Q: What does PBEsol on HSE06 geometries give for a Hᵢ-Si_{Ge} pair in diamond-cubic Ge (at the measured lattice, charge 0, spin 1/2, about C3v symmetry, nucleus: Ge with 4 Ge at 2.44 to 2.45 Å, 7.66 Å from the atom with the most spin, mean of 3 alike) (remark: this charge is never the stable one; probably depends on the cell's size; the isotropic part lacks core polarization)?
A: The a_iso(⁷³Ge) is -9.50 MHz and the ⁷³Ge axial hyperfine parameter b (defined by A∥ = a + 2b) is -0.05 MHz.